Compound  Symmetry  Case  Method  Remark  Result
Ni(EtCp)2 adsorbed on Ni/Si-terminated NiSi(111)  -  -  r²SCAN+rVV10//rev-vdW-DF2  the same calculation in rev-vdW-DF2 missed its lab check on binding energies  harmonic free energy of adsorption at 10 Pa (200 °C) -0.39 eV; harmonic free energy of adsorption at 10 Pa (300 °C) -0.05 eV; harmonic free energy of adsorption at 10 Pa (400 °C) 0.28 eV
(Li, Al)-codoped w-ZnO with Li on 25% and Al on 25% of cation sites  -  zero pressure, one Zn₂₄Li₁₂Al₁₂O₄₈ SQS, single-domain state  r²SCAN+rVV10  -  clamped-ion piezoelectric constant e33 -0.42 C/m²; internal-strain part of the piezoelectric constant e33 1.77 C/m²; clamped-ion elastic constant C33 323 GPa
HfF₄(100) with a single HfF₄ unit added  -  reaction HfBr3* + F* → HfFBr3(g) at the added Hf atom (originally bonded to 6 F), periodic surface cell, 1.52 nm² in area  RPBE//r²SCAN+rVV10  not checked against measurements  desorption energy of the etch product -0.56 eV
F atom transfer from adsorbed AlF₂I to the Al-terminated Al₃Ta(110) surface, leaving AlFI*  -  -  harmonic transition-state theory on RPBE//rev-vdW-DF2  -  log10 of the forward rate constant in s⁻¹ (200 °C) 5.5; log10 of the forward rate constant in s⁻¹ (300 °C) 6.8; log10 of the forward rate constant in s⁻¹ (400 °C) 7.8; log10 of the backward rate constant in s⁻¹ (300 °C, per site at unit coverages) 12.4; log10 of the reaction probability per collision from the gas (300 °C) 0.0
pristine W(110) compared to a-SiO₂ with a surface OH density of 4.1 per nm²  -  initial uptake of Hf(NO3)4 after the inhibitor aniline (100 Pa; a full layer wherever it stays), P_prec = 10 Pa  transition-state theory on r²SCAN+rVV10 (no better than guessing on published processes)  this method missed its lab check on sticking probabilities; first steps on ideal surfaces, not a film's selectivity; one patch of a glass that a learned potential made; the slab has a lower form; this approach missed its lab check on selectivity; uptake on W(110) is rough  log10 of the uptake rate on W(110) over that on SiO2 (250 °C) 2.6; log10 of the uptake rate on W(110) over that on SiO2 (350 °C) 3.2
the gas-phase dissociative electron attachment e⁻ + RuO2(OH) → RuO(OH) + O⁻  -  -  r²SCAN-D4//ωB97X-D3(BJ)  not checked against measurements; a ground state's spin is unsure  thermochemical threshold energy at 0 K 3.90 eV
amorphous TiO₂ surface bearing 4.1 OH groups per nm²  -  reaction [C6H5N]H* + Ru(EtCp)2 → [C6H5N]Ru(EtCp)* + EtCpH (Ru(EtCp)2 = bis(ethylcyclopentadienyl)ruthenium) at a full inhibitor layer of aniline (bound by aniline + OH* → C6H6N* + H2O; 2.7 per nm²), 1.46 nm² of surface per supercell  rev-vdW-DF2//r²SCAN+rVV10  not checked against measurements; an unconfirmed saddle; one patch of a glass that a learned potential made  transition-state energy (relative to the separated reactants) 1.45 eV; activation barrier (from the adsorbed state) 2.47 eV
freestanding (111)-oriented Hf₀.₅Zr₀.₅O₂ thin film 5 cation layers thick, cut from the ferroelectric orthorhombic Pca2_1 phase  -  c-axis polarization, plane-by-plane Hf/Zr alternation, 1 extra Cl⁻ on the + surface and as many extra H⁺ on the − surface per 45 Å² cell  r²SCAN on r²SCAN+rVV10 geometries  not checked against measurements; sensitive to the arrangement of H  vacuum level at the polarization's positive face minus that at its negative face 1.44 eV
NH₃-induced Si–Si bond scission in the silicon model cluster Si(SiH₃)(OH)₂–SiH₃ in the aqueous phase  -  3 additional explicit water molecules, 1 M etchant, associative mechanism  LC-ωPBE-D3(BJ)/SMD//B3LYP-D4  this method missed its lab check; the change with temperature is unreliable  log10 of the Eyring rate per bond in s⁻¹ (80 °C, 1 mol/L of etchant) -4.1
bare Cu(111)  -  tricarbonyl(trimethylenemethane)ruthenium adsorbed on a full inhibitor layer of aniline (bound by aniline → C6H6N* + ½ H2; 5.4 per nm²), less one molecule per cell,, 1.48 nm² cell  r²SCAN+rVV10  -  shortest distance from the molecule's C to an inhibitor's H 2.69 Å; height of the precursor's Ru above the undisturbed layer's top heavy atom 3.5 Å; net Bader charge of the adsorbed molecule -0.02 e
aqueous C2H8O7P2  -  singlet, closed by a hydrogen bond from an acidic OH to another of its oxygens, protonated at alcohol O and phosphoryl O ×4; ligand, in any protonation state: 1-hydroxyethane-1,1-diphosphonate  ωB97M-V/SMD//B3LYP-D4 with no outer waters  -  HOMO energy -10.230 eV; LUMO energy (may be a diffuse state) 0.710 eV; continuum solvation energy -87.7 kJ/mol; dipole moment 6.48 D
the third transition state in the aqueous cleavage of the Si-N bond of Si(NH2)3-NHCH3 (a cluster model of SiCN) by acid hydrolysis with H3O⁺  -  3 further explicit waters, etchant at 1 mol/L, associative path; at this point: Si-N breaks  ωB97M-V/SMD//B3LYP-D4  -  Si-N Wiberg bond order (bond to the leaving group) 0.09; intrinsic atomic orbital charge on the central Si 1.82 e; intrinsic atomic orbital charge on the leaving N -0.69 e
gas-phase ion-pair formation e⁻ + InMe2(SH) → InMe2⁺ + SH⁻ + e⁻  -  -  ωB97M-V//ωB97X-D3(BJ)  not checked against measurements  thermochemical threshold energy at 0 K 6.98 eV
bare Ru(0001)  -  reaction C2H3O2* → CH3* + CO2 at a full inhibitor layer of acetic acid (bound by AcOH → C2H3O2* + ½ H2; 7.6 per nm²), 1.57 nm² cell  transition-state theory on optB88-vdW//r²SCAN+rVV10  r2SCAN+rVV10 missed its lab check on layers' densities and losses; other bonds change too; with estimated vibrations  Arrhenius activation energy of the forward reaction (250 °C) 3.18 eV; log10 of the rate constant of the forward reaction in s⁻¹ (250 °C) -17.6; log10 of the reverse rate constant in s⁻¹ (250 °C) 11.8
aniline adsorbed on amorphous HfO2 with 6.7 F per nm²  -  associative (non-dissociative) adsorption at 0.84 nm⁻²  r²SCAN+rVV10  not checked against measurements; one small patch, and a learned potential made the glass; the surface is metastable, as it has a lower form  adsorption energy (negative if bound) -1.63 eV
MoP  P6̄m2  freestanding (0001) thin film (t = 3.02 nm), 19 atomic planes, top and bottom surfaces terminated by phosphorus  r2SCAN meta-GGA  not checked against measurements  excess energy over the bulk crystal (0 K, surplus atoms referred to black P) 0.081 eV/atom; excess energy per nominal surface area (0 K, surplus atoms referred to black P) 1.36 J/m²
NH₂ on Rh(111)  -  slab area 1.01 × 10⁻¹⁴ cm² per cell  RPBE//rev-vdW-DF2  a forced packing, past saturation  mean formation energy per adsorbate (15.9 per nm², against NH3(g) and H2(g)) 1.69 eV
Cl/Si(111)  -  reaction H2(g) + Cl* → H* + HCl(g) (exchange with a surface group; the two bonds swap partners) at a surface Si atom, slab model with a 1.15 nm² lateral cell  transition-state theory on HSE06-D3(BJ)//r²SCAN+rVV10 with a ωB97M-V cluster correction  not checked against measurements; a higher saddle may lie on the way  log10 of the rate of crossing the barrier in s⁻¹ (from the gas at 1 Torr, per free site, 400 °C) -14.5; log10 of the rate of crossing the barrier in s⁻¹ (from the gas at 1 Torr, per free site, 600 °C) -10.2; log10 of the rate of crossing the barrier in s⁻¹ (from the gas at 1 Torr, per free site, 800 °C) -7.5; log10 of the rate of crossing the barrier in s⁻¹ (from the gas at 1 Torr, per free site, 1000 °C) -5.7
gas-phase formation of Ta(CH₃)Cl₄ and Al(CH₃)₂Cl from TaCl₅ and Al(CH₃)₃ via ligand exchange  -  -  CCSD(T)//ωB97X-D3(BJ)  not checked against measurements  reaction enthalpy at 298 K -46.2 kJ/mol
regular network O atom close to the interface of amorphous SiO₂ on amorphous InGaZnO₄  -  2.2 Å into the amorphous InGaZnO4 from interface 1, total charge +1, reaction: O-H → H on another O, sought towards the channel's middle  HISS + transition-state theory with a kT/h prefactor  one path at one site in one model; not checked against measurements  log10 of the zero-point-corrected forward rate per second (at 125 °C) 6.3; log10 of the zero-point-corrected forward rate per second (at 400 °C) 9.2
HfSi  Pnma  0.2 at.% excess Si  r²SCAN + dilute-defect thermodynamics  this method missed its lab check on diffusion in compounds  effective activation energy at 300 °C of diffusion by the Si vacancy, formation plus migration (along a) 7.57 eV; effective activation energy at 300 °C of diffusion by the Hf antisite-vacancy pair, formation plus migration (along a) 14.87 eV; effective activation energy at 300 °C of diffusion by the Si interstitial, formation plus migration (along a) 4.25 eV
amorphous SiO₂ with an amorphous HfO₂ overlayer  -  O atom (bonded to 1 H at 0.96 Å, 1 Si at 1.67 Å and 1 Hf at 2.23 Å; bonded to the added H; 1.6 Å into the amorphous SiO2 from the interface) at interstitial H (charge +1; 2.1 Å into the amorphous SiO2 from the interface) in a stack  PBEsol ΔSCF on HSE06 geometries  atoms' shifts narrowly missed their lab check; one small model of the interface; includes this model's interface dipole  final-state (screening) part of the O 1s shift (relative to the mean line inside the amorphous HfO2 without the defect) 1.59 eV
reaction Ni(EtCp)* + O* → Ni* + cyclo[C(CH2CH3)(O)CHCHCHCH]* on Ni(111)  -  -  RPBE//rev-vdW-DF2  close to its periodic image, so may depend on the cell's size; DFT didn't follow the whole path  activation barrier from the separately adsorbed reactants 2.71 eV
gas-phase proton-transfer reaction ZrCl₄ + H₂O₂ → Zr(OOH)Cl₃ + HCl  -  -  CCSD(T)//ωB97X-D3(BJ)  the same calculation in ωB97M-V missed its lab check on transition metals' reaction enthalpies  reaction enthalpy at 298 K -7.0 kJ/mol
zinc-blende InP  F-43m  interstitial In, charge +2, spin 1/2, about Td symmetry, nucleus: P with 4 In at 2.52 to 2.57 Å, 4.96 Å from the atom with the most spin, mean of 12 alike  HSE06 hybrid DFT  the isotropic part lacks core polarization  isotropic ³¹P hyperfine coupling a 7.90 MHz; axial ³¹P hyperfine coupling b (A∥ = a + 2b) 0.97 MHz
gas-phase DEA channel CH₂=CHCN + e⁻ → CHCHCN⁻ + H  -  parent molecule: acrylonitrile  B2GP-PLYP-D3(BJ)//ωB97X-D3(BJ)  not checked against measurements  thermochemical threshold energy at 0 K 2.94 eV
W(110) with Ti in a quarter of its top layer  -  -  RPBE  the added element's arrangement is assumed  work function 4.53 eV
C-type Sc₂O₃  -  Cu substituting for Sc (Cu_Sc), Wyckoff 8a site, 6-fold coordinated by O, mean neighbour distance 2.12 Å  HSE06 hybrid DFT  less sure for a partly filled d or f shell; the host's gap may be too narrow; this method missed its lab check  transition level above valence band (0/-1) 1.77 eV; transition level below conduction band (0/-1) 3.94 eV; transition level above valence band (-1/-2) 3.92 eV; transition level below conduction band (-1/-2) 1.79 eV
t-Hf₀.₅Zr₀.₅O₂:Gd (P42/nmc) with 6.25% Gd on the cation sublattice and 1.56% charge-compensating V_O on the O sublattice  -  lattice-matched to the polar phase's (111) plane under +3% biaxial strain, own minimum-energy orientation, cation disorder from a single Hf₁₅Zr₁₅Gd₂O₆₃ SQS  DFT (PBEsol)  the same calculation in r2SCAN+rVV10 missed its lab check; the tetragonal cell is distorted, and is tetragonal only on average  energy relative to the polar Pca21 film -7.0 meV per formula unit
zinc-blende GeSi  F-43m  Er on Ge's site  HSE06 hybrid DFT  not converged with the cell's size; a charge may not be stable; not checked against measurements  zero phonon line (electron capture at charge 0) 0.85 eV; relaxation energy (electron capture at charge 0) 0.27 eV; mean phonon energy (electron capture at charge 0) 23 meV; lower bound on the Huang Rhys factor (electron capture at charge 0) 12.2; classical barrier to nonradiative capture (electron capture at charge 0) 0.30 eV; emission peak if radiative (electron capture at charge 0) 0.57 eV
the gas-phase dissociative electron attachment e⁻ + MgH(tBu) → Mg(tBu)⁻ + H  -  -  ωB97M-V//ωB97X-D3(BJ)  not checked against measurements  thermochemical threshold energy at 0 K 1.93 eV
gas-phase formation of ScBr₂Cl and Al(CH₃)₂Br from ScBr₃ and Al(CH₃)₂Cl via ligand exchange  -  -  collision-limit rate theory on ωB97M-V//ωB97X-D3(BJ)  not checked against measurements; no saddle was found, and the real rate may be far lower; the pair may be trapped as a complex  log10 of an upper bound on the rate constant in cm³ molecule⁻¹ s⁻¹ (100 °C, high-pressure limit) -9.7; log10 of an upper bound on the rate constant in cm³ molecule⁻¹ s⁻¹ (200 °C, high-pressure limit) -9.7; log10 of an upper bound on the rate constant in cm³ molecule⁻¹ s⁻¹ (300 °C, high-pressure limit) -9.6; log10 of an upper bound on the rate constant in cm³ molecule⁻¹ s⁻¹ (400 °C, high-pressure limit) -9.6